| Compound | Space group | Case | Functional | Result |
|---|---|---|---|---|
| Au3ZnGa2 | P4/mmm | - | optB88-vdW | density of states within about 0.2 eV of the Fermi level 0.272 states/eV per atom |
| Pb2CdSnTe4 | P4mm | -2.4% biaxial strain in the (110) plane, other dimensions held | HSE06 | density of states within about 0.2 eV of the Fermi level 0.050 states/eV per atom; energy relative to the unstrained cell 15.18 meV/atom; mean in-plane stress, positive in tension -3.357 GPa |
| trigonal ZrWN | P31m | - | MACE-MPA-0 (machine-learned potential) | volume 14 Å³ per atom |
| rhombohedral Be3Zn2SeTe4 | R3m | -1.5% uniaxial strain along [11-20] | HSE06 | calculated band gap 2.1 eV |